wurtzite Al0.75Sc0.25N with Mg on 8.33% of the cation sites and Si on 8.33% of the cation sites (stress-free, one quasi-random Al28Sc12Si4Mg4N48 cell) was studied in r2SCAN+rVV10, where its static permittivity perpendicular to c (at fixed strain) equals 9.24 and its static permittivity along c (at fixed strain) equals 12.60.

lutetium-doped wurtzite AlN (16.7% of cation sites) ((0001) layer biaxially strained by -1%, one Al40Lu8N48 quasirandom cell, no configurational averaging) was studied in r2SCAN meta-GGA (remark: not checked against measurements), where its static permittivity perpendicular to c (at fixed strain) equals 8.49 and its static permittivity along c (at fixed strain) equals 10.38.

Within r2SCAN+rVV10, scandium-doped wurtzite GaN (41.7% of cation sites) ((0001) layer biaxially strained by -1%, one Ga28Sc20N48 quasirandom cell, no configurational averaging) (remark: not checked against measurements) is found to have a static permittivity perpendicular to c (at fixed strain) of 10.70 and a static permittivity along c (at fixed strain) of 13.05.

wurtzite AlN with B on 16.7% of the cation sites ((0001) film at +1% biaxial strain, one quasi-random Al40B8N48 cell) was studied in r2SCAN meta-GGA (remark: not checked against measurements), where its static permittivity perpendicular to c (at fixed strain) equals 9.27 and its static permittivity along c (at fixed strain) equals 10.13.

Within HSE06 hybrid DFT, calcium- and germanium-codoped wurtzite GaN, with 25% and 25% of cation sites occupied, respectively (cell and ions relaxed to zero stress, single Ga24Ca12Ge12N48 SQS cell) (remark: not checked against measurements) is found to have a static permittivity perpendicular to c (at fixed strain) of 11.43 and a static permittivity along c (at fixed strain) of 11.65.

zinc- and silicon-codoped wurtzite Al0.67Sc0.33N, with 8.33% and 8.33% of cation sites occupied, respectively (cell and ions relaxed to zero stress, single Al24Sc16Si4Zn4N48 SQS cell) was studied in r2SCAN+rVV10, where its static permittivity perpendicular to c (at fixed strain) equals 9.88 and its static permittivity along c (at fixed strain) equals 13.83.

Within DFT (PBEsol), wurtzite Al0.83Sc0.17N doped with O (12.5% of anion sites), charge-compensated by cation vacancies (4.17% of cation sites) (cell and ions relaxed to zero stress, single Al38Sc8N42O6 SQS cell) is found to have a static permittivity perpendicular to c (at fixed strain) of 8.72 and a static permittivity along c (at fixed strain) of 13.64.

boron-doped wurtzite Al0.67Sc0.33N (4.17% of cation sites) (cell and ions relaxed to zero stress, single Al30Sc16B2N48 SQS cell) was studied in r2SCAN+rVV10, where its static permittivity perpendicular to c (at fixed strain) equals 9.77 and its static permittivity along c (at fixed strain) equals 14.71.

Within r2SCAN+rVV10, indium-doped wurtzite GaN (16.7% of cation sites) ((0001) layer biaxially strained by +2%, one Ga40In8N48 quasirandom cell, no configurational averaging) (remark: not checked against measurements) is found to have a static permittivity perpendicular to c (at fixed strain) of 10.79 and a static permittivity along c (at fixed strain) of 11.52.

Within r2SCAN+rVV10, chromium-doped wurtzite AlN (16.7% of cation sites) (cell and ions relaxed to zero stress, single Al40Cr8N48 SQS cell) (remark: the gap is narrow, which makes responses unsure) is found to have a static permittivity perpendicular to c (at fixed strain) of 11.63 and a static permittivity along c (at fixed strain) of 13.22.

lanthanum-doped wurtzite AlN (16.7% of cation sites) ((0001) layer biaxially strained by -1%, one Al40La8N48 quasirandom cell, no configurational averaging) was studied in DFT-LDA (remark: not checked against measurements), where its static permittivity perpendicular to c (at fixed strain) equals 11.62 and its static permittivity along c (at fixed strain) equals 13.59.

Within DFT (PBEsol), gadolinium-doped wurtzite AlN (4.17% of cation sites) (cell and ions relaxed to zero stress, single Al46Gd2N48 SQS cell) is found to have a static permittivity perpendicular to c (at fixed strain) of 8.69 and a static permittivity along c (at fixed strain) of 10.34.

scandium-doped wurtzite GaN (8.33% of cation sites) ((0001) layer biaxially strained by -3%, one Ga44Sc4N48 quasirandom cell, no configurational averaging) was studied in r2SCAN meta-GGA (remark: not checked against measurements), where its static permittivity perpendicular to c (at fixed strain) equals 9.27 and its static permittivity along c (at fixed strain) equals 10.64.

wurtzite Al0.75Sc0.25N with La on 8.33% of the cation sites ((0001) film at 0% biaxial strain, one quasi-random Al32Sc12La4N48 cell) was studied in DFT-LDA (remark: not checked against measurements), where its static permittivity perpendicular to c (at fixed strain) equals 11.30 and its static permittivity along c (at fixed strain) equals 15.56.

wurtzite-type Al0.75Sc0.25N substituted with beryllium on 18.8% of the cation sites and compensating nitrogen vacancies on 6.25% of the nitrogen sites (cell and ions relaxed to zero stress, single Al27Sc12Be9N45 SQS cell) was studied in r2SCAN+rVV10, where its static permittivity perpendicular to c (at fixed strain) equals 9.35 and its static permittivity along c (at fixed strain) equals 14.22.

Within DFT-LDA, wurtzite ZnO with Mg on 50% of the cation sites ((0001) film at -1% biaxial strain, one quasi-random Zn24Mg24O48 cell) (remark: not checked against measurements) is found to have a static permittivity perpendicular to c (at fixed strain) of 6.84 and a static permittivity along c (at fixed strain) of 7.69.

Within DFT (PBEsol), wurtzite GaN with B on 8.33% of the cation sites (stress-free, one quasi-random Ga44B4N48 cell) (remark: not checked against measurements) is found to have a static permittivity perpendicular to c (at fixed strain) of 10.24 and a static permittivity along c (at fixed strain) of 11.44.

Within r2SCAN meta-GGA, wurtzite Ga0.75Sc0.25N doped with O (6.25% of anion sites), charge-compensated by cation vacancies (2.08% of cation sites) (cell and ions relaxed to zero stress, single Ga35Sc12N45O3 SQS cell) (remark: not checked against measurements) is found to have a static permittivity perpendicular to c (at fixed strain) of 10.20 and a static permittivity along c (at fixed strain) of 12.81.

strontium-doped wurtzite Zn0.67Mg0.33O (4.17% of cation sites) (cell and ions relaxed to zero stress, single Zn30Mg16Sr2O48 SQS cell) was studied in r2SCAN+rVV10 (remark: not checked against measurements), where its static permittivity perpendicular to c (at fixed strain) equals 7.36 and its static permittivity along c (at fixed strain) equals 8.47.

w-AlN ((0001)-oriented film, -1% biaxial strain) was studied in DFT-LDA (remark: not checked against measurements), where its static permittivity perpendicular to c (at fixed strain) equals 7.90 and its static permittivity along c (at fixed strain) equals 9.34.

wurtzite-structure AlN with 6.25% cation-site occupancy by zirconium and 2.08% charge-compensating metal-site vacancies ((0001) layer biaxially strained by -1%, one Al44Zr3N48 quasirandom cell, no configurational averaging) was studied in r2SCAN meta-GGA (remark: not checked against measurements), where its static permittivity perpendicular to c (at fixed strain) equals 8.23 and its static permittivity along c (at fixed strain) equals 11.65.

Within HSE06 hybrid DFT, lutetium-doped wurtzite Al0.75Sc0.25N (4.17% of cation sites) (cell and ions relaxed to zero stress, single Al34Sc12Lu2N48 SQS cell) is found to have a static permittivity perpendicular to c (at fixed strain) of 9.09 and a static permittivity along c (at fixed strain) of 12.22.

wurtzite Al0.67Sc0.33N with La on 8.33% of the cation sites ((0001) film at +1% biaxial strain, one quasi-random Al28Sc16La4N48 cell) was studied in r2SCAN+rVV10 (remark: not checked against measurements), where its static permittivity perpendicular to c (at fixed strain) equals 11.36 and its static permittivity along c (at fixed strain) equals 15.72.

wurtzite GaN with Mg on 8.33% of the cation sites and Ti on 8.33% of the cation sites (stress-free, one quasi-random Ga40Mg4Ti4N48 cell) was studied in r2SCAN meta-GGA (remark: not checked against measurements), where its static permittivity perpendicular to c (at fixed strain) equals 10.27 and its static permittivity along c (at fixed strain) equals 11.97.

Within r2SCAN meta-GGA, wurtzite AlN with Y on 4.17% of the cation sites (stress-free, one quasi-random Al46Y2N48 cell) is found to have a static permittivity perpendicular to c (at fixed strain) of 8.14 and a static permittivity along c (at fixed strain) of 9.66.

magnesium- and titanium-codoped wurtzite AlN, with 8.33% and 8.33% of cation sites occupied, respectively (cell and ions relaxed to zero stress, single Al40Mg4Ti4N48 SQS cell) was studied in DFT (PBEsol), where its static permittivity perpendicular to c (at fixed strain) equals 9.13 and its static permittivity along c (at fixed strain) equals 11.77.

Within r2SCAN meta-GGA, wurtzite-structure Al0.75Sc0.25N with 6.25% cation-site occupancy by hafnium and 2.08% charge-compensating metal-site vacancies ((0001) layer biaxially strained by +2%, one Al32Sc12Hf3N48 quasirandom cell, no configurational averaging) (remark: not checked against measurements) is found to have a static permittivity perpendicular to c (at fixed strain) of 9.81 and a static permittivity along c (at fixed strain) of 16.48.

Within r2SCAN+rVV10, wurtzite AlN co-doped with Hf on 4.17% of cation sites and C on 4.17% of anion sites (cell and ions relaxed to zero stress, single Al46Hf2C2N46 SQS cell) is found to have a static permittivity perpendicular to c (at fixed strain) of 8.17 and a static permittivity along c (at fixed strain) of 11.14.

Within r2SCAN+rVV10, lutetium-doped wurtzite AlN (8.33% of cation sites) ((0001) layer biaxially strained by +3%, one Al44Lu4N48 quasirandom cell, no configurational averaging) (remark: not checked against measurements) is found to have a static permittivity perpendicular to c (at fixed strain) of 8.76 and a static permittivity along c (at fixed strain) of 10.84.

Within r2SCAN+rVV10, scandium-doped wurtzite GaN (25% of cation sites) ((0001) layer biaxially strained by +2%, one Ga36Sc12N48 quasirandom cell, no configurational averaging) (remark: not checked against measurements) is found to have a static permittivity perpendicular to c (at fixed strain) of 10.91 and a static permittivity along c (at fixed strain) of 13.70.

wurtzite-structure ZnO with an overall cation-site Mg fraction of 25% and the dopants placed only in every other basal plane (no external stress, supercell composition Zn36Mg12O48) was studied in r2SCAN+rVV10 (remark: not checked against measurements), where its static permittivity perpendicular to c (at fixed strain) equals 7.66 and its static permittivity along c (at fixed strain) equals 8.42.

magnesium- and silicon-codoped wurtzite GaN, with 8.33% and 8.33% of cation sites occupied, respectively ((0001) layer biaxially strained by 0%, one Ga40Mg4Si4N48 quasirandom cell, no configurational averaging) was studied in r2SCAN meta-GGA (remark: not checked against measurements), where its static permittivity perpendicular to c (at fixed strain) equals 9.65 and its static permittivity along c (at fixed strain) equals 10.69.